SiO2(101) (α-cristobalite, 4.9 single silanols/nm²), band of the bend of OH bonded to Si (mixed with the Si-O stretch of OH bonded to Si; motion of the slab's own bonds; the 2nd highest in wavenumber of 3 such; one mode per cell) at the reacting site after the step Ta-O-H* + HfCl4 → Ta-O-HfCl3* + HCl (earlier: TaCl5 binds at O-H and loses Cl as HCl, then H2O replaces the grafted group's Cl with OH, releasing HCl (four times)), simulation cell of 1.6 nm²; rev-vdW-DF2 (remark: such values missed their lab check in r2SCAN+rVV10; the product may have lower forms); harmonic wavenumber 938 cm-1